RPBE on rescaled r2SCAN geometries run on Au (space group #225), free-standing 0.24 nm thick (111) film, 1 atomic layer, 300 K, current along [1-21] (remark: not checked against measurements) finished: ballistic conductance per width = 2.78 G₀/nm, ballistic conductance per cross-sectional area = 0.888 ×10¹⁵ S/m², ratio to the bulk's ballistic conductance per area = 1.06, ratio to the bulk's conductivity (at the same constant relaxation time) = 1.28
PBEsol on rescaled r2SCAN geometries run on Os (space group #194), free-standing 0.47 nm thick (10-10) film, 4 atomic layers, both faces Os-terminated and cut 0.79 Å above the next layer, 300 K, current along [0001] (remark: not checked against measurements) finished: ballistic conductance per width = 10.0 G₀/nm, ballistic conductance per cross-sectional area = 1.64 ×10¹⁵ S/m², ratio to the bulk's ballistic conductance per area = 1.13, ratio to the bulk's conductivity (at the same constant relaxation time) = 0.757
RPBE on rescaled PBEsol geometries run on Pt (space group #225), free-standing 2.26 nm thick (111) film, 10 atomic layers, 300 K, current along [1-21] (remark: not checked against measurements) finished: ballistic conductance per width = 51.2 G₀/nm, ballistic conductance per cross-sectional area = 1.72 ×10¹⁵ S/m², ratio to the bulk's ballistic conductance per area = 0.843, ratio to the bulk's conductivity (at the same constant relaxation time) = 0.704
PBEsol on rescaled r2SCAN geometries run on tungsten silicide WSi₂ (space group #139), free-standing 0.68 nm thick (110) film, 3 atomic layers, with 5.6 F atoms/nm² adsorbed in an ordered layer on the top face, 300 K, current along [1-1-1] (remark: not checked against measurements) finished: ballistic conductance per width = 5.33 G₀/nm, ballistic conductance per cross-sectional area = 0.606 ×10¹⁵ S/m², ratio to the bulk's ballistic conductance per area = 3.61, ratio to the bulk's conductivity (at the same constant relaxation time) = 1.57, share of the ballistic conductance in the majority spin channel = 50 %, ratio to the clean film's ballistic conductance (along the same crystal direction) = 0.721
RPBE on rescaled r2SCAN geometries run on TiAl intermetallic (space group #123), free-standing 0.46 nm thick (111) film, indices of the four-atom cell, 2 atomic layers, 300 K, current along [11-2] (remark: not checked against measurements; a lower magnetic state may have been missed) finished: ballistic conductance per width = 4.09 G₀/nm, ballistic conductance per cross-sectional area = 0.677 ×10¹⁵ S/m², ratio to the bulk's ballistic conductance per area = 0.848, ratio to the bulk's conductivity (at the same constant relaxation time) = 0.693, share of the ballistic conductance in the majority spin channel = 45 %
PBEsol on rescaled r2SCAN geometries run on cobalt silicide CoSi₂ (space group #225), free-standing 1.23 nm thick (111) film, 12 atomic layers, both faces Si-terminated and cut 0.77 Å above the next Co layer, with 8.2 O atoms/nm² adsorbed in an ordered layer on the top face, 300 K, current along [1-21] (remark: not checked against measurements) finished: ballistic conductance per width (Fermi level shifted by -0.2 eV) = 10.1 G₀/nm, ballistic conductance per width (Fermi level shifted by -0.1 eV) = 10.4 G₀/nm, ballistic conductance per width (Fermi level shifted by +0.1 eV) = 10.2 G₀/nm, ballistic conductance per width (Fermi level shifted by +0.2 eV) = 9.04 G₀/nm
PBEsol on rescaled r2SCAN geometries run on titanium silicide TiSi₂ (space group #63), free-standing 0.46 nm thick (110) film, 8 atomic layers, both faces Si-terminated and cut 0.40 Å above the next Si layer, 300 K, current along [001] (remark: not checked against measurements) finished: ballistic conductance per width = 4.51 G₀/nm, ballistic conductance per cross-sectional area = 0.772 ×10¹⁵ S/m², ratio to the bulk's ballistic conductance per area = 2.01, ratio to the bulk's conductivity (at the same constant relaxation time) = 1.39
DFT (r2SCAN) run on MoP (space group P-6m2), free-standing 4.93 nm thick (0001) film, 31 atomic layers, both faces Mo-terminated, 300 K, current along [11-20] (remark: not checked against measurements) finished: ballistic conductance per width (Fermi level shifted by -0.2 eV) = 35.7 G₀/nm, ballistic conductance per width (Fermi level shifted by -0.1 eV) = 36.9 G₀/nm, ballistic conductance per width (Fermi level shifted by +0.1 eV) = 34.7 G₀/nm, ballistic conductance per width (Fermi level shifted by +0.2 eV) = 34.3 G₀/nm